1. a-In-Zn-O (cation ratio In:Zn = 5:1), O atom (bonded to 4 In; 2.90 Å from the defect) at interstitial H (charge +1; as a hydroxyl; nearest metals Zn at 2.3 Å, In at 2.4 Å, In at 2.4 Å, In at 2.6 Å and In at 3.7 Å): LAK on r²SCAN geometries (remark: such values missed their lab check; a learned potential made the glass) oxygen-17 quadrupolar coupling C_Q -1.20 MHz
2. amorphous In-Zn oxide (In:Zn = 1:3), O atom (bonded to 1 In and 3 Zn; 3.31 Å from the defect) at an O vacancy (charge +2; the missing O was bonded to 4 Zn; nearest metals Zn at 2.2 Å, Zn at 2.4 Å, Zn at 2.5 Å, Zn at 2.8 Å and Zn at 3.5 Å): DFT (r2SCAN) (remark: such values missed their lab check; a learned potential made the glass; the sign means little, as η is near 1) oxygen-17 quadrupolar coupling C_Q 2.48 MHz, EFG asymmetry parameter η 0.90
3. a-Ga-Zn-O (cation ratio Ga:Zn = 1:1), O atom (bonded to 1 Ga and 3 Zn at 1.88 to 2.11 Å) (the higher in coupling of 2 such), defect-free, quenched sample 4: LAK on r²SCAN geometries (remark: such values missed their lab check; a learned potential made the glass) oxygen-17 quadrupolar coupling C_Q 2.08 MHz
4. a-Ga-Zn-O (cation ratio Ga:Zn = 1:5), O atom (bonded to 1 Ga and 3 Zn at 1.84 to 2.14 Å) (the higher in coupling of 2 such), defect-free, quenched sample 3: r²SCAN with semicore states (remark: such values missed their lab check; a learned potential made the glass) oxygen-17 quadrupolar coupling C_Q 3.19 MHz